Q: What does DFT (r2SCAN) give for Cu2ReCo3Si3 (Amm2)?
A: The mean interatomic distance between copper and its 15 nearest neighbouring atoms is 2.704 angstrom.